Simulation summary

Ba3FeSn2O9 in P-3m1, at 2.5 GPa / HSE06 / theoretical E<sub>gap</sub> 0.00 eV